Simulation summary

V6AlP (space group Pm-3) / SevenNet-l3i5 (machine-learned potential) / modulus of rigidity (Hill average) 48.71 GPa / E_Hill 133.9 GPa / elastic stiffness c11 229.4 GPa / elastic stiffness c12 151.6 GPa / elastic stiffness c44 56.63 GPa / νH 0.374
ordered Ga0.5Al0.5P (space group R3m) / PBE / modulus of rigidity (Hill average) 49.19 GPa / E_Hill 122.5 GPa / elastic stiffness c11 154.5 GPa / elastic stiffness c12 47.57 GPa / elastic stiffness c13 38.00 GPa
TiTaN2 (space group P3m1) / SevenNet-l3i5 (machine-learned potential) / modulus of rigidity (Hill average) 35.66 GPa / E_Hill 101.4 GPa / elastic stiffness c11 260.1 GPa / elastic stiffness c12 180.1 GPa / elastic stiffness c13 204.5 GPa / elastic stiffness c33 267.3 GPa
TaNb2W4Al (space group P4/mmm) / PET-MAD-S 1.6 (machine-learned potential) / modulus of rigidity (Hill average) 86.32 GPa / E_Hill 227.5 GPa / elastic stiffness c11 332.6 GPa / elastic stiffness c12 133.9 GPa / elastic stiffness c13 159.6 GPa / elastic stiffness c33 299.4 GPa
In3PAs2 (space group Imm2) / PET-OMat-S (machine-learned potential) / modulus of rigidity (Hill average) 27.67 GPa / E_Hill 70.30 GPa / νH 0.270 / hardness (Vickers, empirical estimate) 4.179 GPa / polycrystalline longitudinal elastic wave velocity vl 4.154 km s⁻¹ / vt (polycrystal) 2.331 km s⁻¹
yttrium scandium aluminum nitride YSc2AlN4 (space group I4/mmm) / PBEsol / modulus of rigidity (Hill average) 140.6 GPa / E_Hill 342.1 GPa / elastic stiffness c11 355.0 GPa / elastic stiffness c12 91.93 GPa / elastic stiffness c13 123.9 GPa
indium gallium arsenide In3Ga4As7 (space group R3m) / PET-OMAD-S (machine-learned potential) / modulus of rigidity (Hill average) 29.64 GPa / E_Hill 75.93 GPa / elastic stiffness c11 102.4 GPa / elastic stiffness c12 37.64 GPa / elastic stiffness c13 31.02 GPa / elastic stiffness c33 115.3 GPa
intermetallic ZrCuAl2 (space group P4/nmm) / PET-OMat-S (machine-learned potential) / modulus of rigidity (Hill average) 51.48 GPa / E_Hill 131.2 GPa / elastic stiffness c11 152.2 GPa / elastic stiffness c12 80.29 GPa / elastic stiffness c13 70.15 GPa / elastic stiffness c33 132.7 GPa